{"compound": "ZnTlCl3", "space_group": "C2/m", "method": "PET-MAD-S 1.6 (machine-learned potential)", "lowest optical phonon frequency at Γ (imaginary shown as negative) [1/cm]": 28.28}